Task: estimate the r²SCAN result for Ba3Fe2O8 [C2/m].
Answer: highest magnetic moment on any atom 2.08 Bohr magnetons, magnetization 0.00 T and E(lowest non-FM order) − E(FM) -5 meV per magnetic atom

Q: What does r²SCAN give for Pt3CrO8 [No. 10]?
A: The total magnetic moment per atom is 0.17 μB per atom.

Task: estimate the r²SCAN result for Li2AgSb [No. 216].
Answer: total magnetic moment per atom 0.00 μB per atom

Task: estimate the PBEsol+DMFT at 600 K result for FeTi2VO7 [No. 2] (double counting: following, kelvin: 600).
Answer: magnetic-ion contribution to the states at the poorer edge of that gap 74 %

Q: What does r2SCAN+U+rVV10 give for MnSnCl4 [No. 43]?
A: The cell volume per atom is 25.9 A^3/atom.

Task: estimate the r2SCAN+rVV10 result for Li2FeTe2 [Ibam].
Answer: total magnetic moment per atom 0.00 μB per atom

Q: What does r2SCAN+rVV10 give for RbOH [P21/m]?
A: The cell volume per atom is 16.2 A^3/atom.

Q: What does r²SCAN give for VMn2 [I4/mmm]?
A: The total magnetic moment per atom is 0.00 μB per atom.

Task: estimate the r²SCAN result for Lu2MnCo3 [R-3m].
Answer: formation energy from the elements -0.21 eV atom⁻¹

Q: What does r2SCAN+rVV10 give for MoHg2P2S2 [No. 156]?
A: The total magnetic moment per atom is 0.00 μB per atom.

Task: estimate the r²SCAN result for K2FeH6 [No. 164] (spin-unpolarized).
Answer: formation energy from the elements 0.08 eV atom⁻¹

Q: What does r²SCAN give for V5W5Os6 [No. 1] (spin-unpolarized)?
A: The D_calc is 16.60 g/cm^3, the cohesion energy is 7.16 eV atom⁻¹ and the electronic DOS g(EF) is 0.79 per eV per atom.

Q: What does r²SCAN give for YNiAs [F-43m]?
A: The cell volume per atom is 18.6 A^3/atom.

Q: What does r2SCAN+rVV10 give for Na3YV2O8 [No. 164]?
A: The D_calc is 3.22 g/cm^3, the E_hull (compound itself excluded from the hull) is 73 meV/atom and the cohesion energy is 5.59 eV atom⁻¹.

Task: estimate the r²SCAN result for VNi6Al [No. 123].
Answer: formation energy from the elements -0.35 eV atom⁻¹

Q: What does r2SCAN+U give for CuNiO2 [No. 141]?
A: The D_calc is 6.82 g/cm^3 and the E_hull (compound itself excluded from the hull) is 94 meV/atom.

Q: What does r²SCAN give for Cr4GeS8 [No. 216]?
A: The formation energy from the elements is -0.88 eV atom⁻¹.

Q: What does r²SCAN give for YIrGe [No. 62]?
A: The modulus of rigidity (G) is 72 GPa and the modulus of elasticity in tension is 185 GPa.

Task: estimate the r2SCAN+rVV10 result for BaNiC2 [No. 38].
Answer: modulus of rigidity (G) 60 GPa and modulus of elasticity in tension 150 GPa

Task: estimate the r²SCAN result for LiCoPd2 [No. 225].
Answer: formation energy from the elements -0.19 eV atom⁻¹

Task: estimate the PBEsol+DMFT at 600 K with a fixed double counting, paramagnetic result for Fe3Co [No. 123] (double counting: fixed, kelvin: 600).
Answer: DMFT-calculated electronic gap of the paramagnet 0.0 eV, maximum persistent local magnetic moment along one axis in the paramagnetic state (DMFT) 2.1 Bohr magnetons and maximum instantaneous local moment along a single axis (DMFT) 2.52 Bohr magnetons

Task: estimate the HSE06 result for TlAgZr2Se5 [P21/m].
Answer: computed minimum direct band gap 1.22 eV

Task: estimate the PBE result for LaNiZn [No. 189].
Answer: modulus of rigidity (G) 25.8 GPa and modulus of elasticity in tension 69 GPa

Task: estimate the r²SCAN result for NbRhIr2 [No. 123].
Answer: total magnetic moment per atom 0.00 μB per atom

Q: What does r2SCAN+U give for LiMnGaF6 [No. 102] (remark: the magnetic order is undecided)?
A: The highest magnetic moment on any atom is 4.25 Bohr magnetons, the magnetization is 0.57 T and the E(lowest non-FM order) − E(FM) is 0.0 meV per magnetic atom.

Q: What does HSE06 give for InIrS3 [P21/c]?
A: The computed bandgap is 1.97 eV.

Q: What does PBE give for Yb4Ir7Sb6 [No. 229]?
A: The D_calc is 13.61 g/cm^3, the E_hull (compound itself excluded from the hull) is 11 meV/atom, the cohesion energy is 4.95 eV atom⁻¹ and the electronic DOS g(EF) is 1.24 per eV per atom.

Q: What does r²SCAN give for Cs2K3AgAs2 [R-3m]?
A: The ε_elec from r2SCAN is 5.88.

Task: estimate the r2SCAN+U fit to orders, Monte Carlo result for rhombohedral LaFeO3 (transition: Néel).
Answer: T_N (fit to magnetic configurations) 643 K
In the lab, LaFeO3 (Pnma) shows a Néel temperature of 750 K (thermomagnetic analysis).

Q: What does r2SCAN+U give for Tl2CoVCl6 [No. 225]?
A: The highest magnetic moment on any atom is 2.68 Bohr magnetons, the magnetization is 0.29 T and the E(lowest non-FM order) − E(FM) is 5 meV per magnetic atom.

Task: estimate the r2SCAN+rVV10 result for MnC6I2 [No. 164].
Answer: D_calc 3.90 g/cm^3, E_hull (compound itself excluded from the hull) 15 meV/atom, cohesion energy 6.10 eV atom⁻¹ and electronic DOS g(EF) 0.00 per eV per atom

Q: What does HSE06 give for Sr2Lu6O11 [No. 43]?
A: The cell volume per atom is 13.9 A^3/atom.